monoclinic hafnia, complex of substitutional C on the O site and substitutional Y on the Hf site, charge 0, spin 1/2, on the O site with 3 Hf at a mean 2.08 Å, about C1 symmetry, nucleus: Hf with 7 O at 2.05 to 2.22 Å, 3.09 Å from the atom with the most spin / DFT-HSE06 (remark: the isotropic part lacks core polarization) / isotropic hyperfine coupling constant of ¹⁷⁷Hf 12.1 MHz / ¹⁷⁷Hf anisotropic hyperfine parameter b (A∥ = a + 2b) 0.83 MHz
ordered Hf0.5Zr0.5O2 in Pc, No. 7, complex of substitutional La on the Zr site and a missing O atom, polar orthorhombic phase, Hf and Zr in alternate (001) planes, charge 0, spin 1/2, on the O site with 1 Hf and 2 Zr at a mean 2.11 Å, about C1 symmetry, nucleus: Hf with 7 O at 2.03 to 2.26 Å, 3.51 Å from the atom with the most spin / DD-PBE0 on HSE06 geometries (remark: the isotropic part lacks core polarization) / isotropic hyperfine coupling constant of ¹⁷⁷Hf 22.2 MHz / ¹⁷⁷Hf anisotropic hyperfine parameter b (A∥ = a + 2b) 0.70 MHz